{"compound": "rhombohedral Zr₂Te₃", "space_group": "R3̄", "system": "(0001)-oriented surface", "method": "r2SCAN", "surface energy per unit area [J m-2]": 0.58}
{"compound": "orthorhombic MoCoB", "space_group": "Pnma", "system": "(210)-oriented surface, nonmagnetic calculation", "method": "r2SCAN", "surface energy per unit area [J m-2]": 3.26}
{"compound": "orthorhombic Cd₂ZnS₃", "space_group": "Imm2", "system": "(010)-oriented surface", "method": "r2SCAN", "surface energy per unit area [J m-2]": 0.49}
{"compound": "orthorhombic DyTcFe", "space_group": "Imma", "system": "(123)-oriented surface", "method": "r2SCAN", "surface energy per unit area [J m-2]": 1.88}
{"compound": "trigonal BaCu₂GeS₄", "space_group": "P3₁21", "system": "(101̄4)-oriented surface", "method": "r2SCAN", "surface energy per unit area [J m-2]": 0.56}
{"compound": "SrAl4O7", "space_group": "C2/c", "system": "(111) surface", "method": "r2SCAN", "surface energy per unit area [J m-2]": 1.28}
{"compound": "orthorhombic Pd₅ZnAl₂", "space_group": "Pbam", "system": "(201)-oriented surface", "method": "r2SCAN+rVV10", "surface energy per unit area [J m-2]": 1.81}
{"compound": "tetragonal LaPd₄Sb₂", "space_group": "P4₂/mnm", "system": "(221)-oriented surface", "method": "r2SCAN", "surface energy per unit area [J m-2]": 1.01}
{"compound": "ScInS3", "space_group": "Fddd", "system": "(013) surface", "method": "r2SCAN", "surface energy per unit area [J m-2]": 0.41}
{"compound": "hexagonal SrGaAsO", "space_group": "P6₃mc", "system": "(213̄0)-oriented surface", "method": "r2SCAN", "surface energy per unit area [J m-2]": 0.75}
{"compound": "C15 SrPt₂", "system": "(100)-oriented surface", "method": "r2SCAN+rVV10", "surface energy per unit area [J m-2]": 1.46}
{"compound": "orthorhombic Au₂S₃", "space_group": "Fdd2", "system": "(010)-oriented surface", "method": "r2SCAN+rVV10", "surface energy per unit area [J m-2]": 0.18}
{"compound": "orthorhombic Fe₅Co", "space_group": "Cmmm", "system": "(010)-oriented surface", "method": "r2SCAN", "surface energy per unit area [J m-2]": 2.60}
{"compound": "Ba3Sr3Bi2N2", "space_group": "P63/mmc", "system": "(11-20) surface", "method": "r2SCAN+rVV10", "surface energy per unit area [J m-2]": 0.72}
{"compound": "ScHf5", "space_group": "P-62m", "system": "(0001) surface", "method": "r2SCAN", "surface energy per unit area [J m-2]": 1.91}
{"compound": "cubic Nb₃Bi", "space_group": "Pm3̄n", "system": "(210)-oriented surface", "method": "r2SCAN", "surface energy per unit area [J m-2]": 1.91}
{"compound": "Fe4Ni15Al", "space_group": "P4/mmm", "system": "(103) surface", "method": "r2SCAN", "surface energy per unit area [J m-2]": 2.77}
{"compound": "Ta2Au", "space_group": "Fmmm", "system": "(113) surface", "method": "r2SCAN", "surface energy per unit area [J m-2]": 2.19}
{"compound": "Cs2Rb2O", "space_group": "Pbam", "system": "(001) surface", "method": "r2SCAN+rVV10", "remark": "perhaps lowered by a distortion", "surface energy per unit area [J m-2]": 0.09}
{"compound": "Heusler Ni₂TaGa", "system": "(110)-oriented surface, nonmagnetic calculation", "method": "r2SCAN", "surface energy per unit area [J m-2]": 2.09}
{"compound": "Bi2MgO6", "space_group": "P42/mnm", "system": "(110) surface", "method": "r2SCAN", "surface energy per unit area [J m-2]": 1.05}
{"compound": "Mo3Ir", "space_group": "Pm-3n", "system": "(221) surface", "method": "PBEsol", "surface energy per unit area [J m-2]": 3.24}
{"compound": "cubic In₇Te", "space_group": "Fm3̄m", "system": "(211)-oriented surface", "method": "r2SCAN+rVV10", "surface energy per unit area [J m-2]": 0.44}
{"compound": "InNb3O9", "space_group": "P21/c", "system": "(010) surface", "method": "r2SCAN+rVV10", "surface energy per unit area [J m-2]": 1.06}